{"compound": "GaP", "space_group": "F-43m", "system": "As on Ga's site at the Ga core of the Lomer edge dislocation, Burgers vector 1/2⟨110⟩, line along ⟨110⟩, glide plane (001), core structure: 5/7 ring, one defect per 15.4 Å of line", "method": "r2SCAN meta-GGA", "remark": "not checked against measurements; includes the potential of a charged line, which depends on the cell; the crystal between the cell's cores is strongly sheared", "+2/0 charge-state transition energy at the dislocation core, referenced to the bulk valence band edge [eV]": 1.04}